Calculated properties

| compound | space group | method | ΔHf [eV atom⁻¹] |
|---|---|---|---|
| MnScTiO₄ | C2/c | r2SCAN+U+rVV10 | -3.11 |
| D019 VCo₃ | - | GGA-PBE | -0.17 |